According to HSE06@PBE, a sheet of PbSn3O4 (+2.4% uniaxial strain along a shortest lattice vector, other dimensions held) (remark: doubtful) has an electron affinity of 1.88 eV.

According to PBE0@PBE, a two-dimensional (2D) nanosheet of Bi3SbSe6 (uniaxial ΔL/L0 = +1% along the in-plane direction orthogonal to a shortest lattice vector) (remark: doubtful) has an electron affinity of 4.61 eV.